## low-density amorphous structure of InGaZnO₄ at 5.53 grams per cubic centimetre, O atom (bonded to 1 In, 1 Ga and 1 Zn; 3.77 Å from the defect) at an O vacancy holding one H (charge -1; as H on metal; the missing O was bonded to 2 In, 1 Ga and 1 Zn; nearest metals Zn at 1.9 Å, Ga at 2.0 Å, In at 2.6 Å, In at 2.8 Å and Ga at 3.2 Å)
LAK on r2SCAN geometries results
remark: such values missed their lab check; a learned potential made the glass; metals trap two of the electrons, and in HSE06 such forms are almost never as stable as charge +1
nuclear quadrupole coupling constant C_Q of ¹⁷O: 5.32 MHz